First-principles data

When Au substituting for Si at the Σ19 (331)[1-10] symmetric tilt grain boundary in diamond-cubic Si (substituting for Si 1.2 Å from the boundary plane, charge 0, one solute atom per 0.97 nm²) is calculated with DFT-r2SCAN (remark: not checked against measurements), the energy change on moving the solute from a substitutional site in bulk Si to the segregation site is -0.31 eV.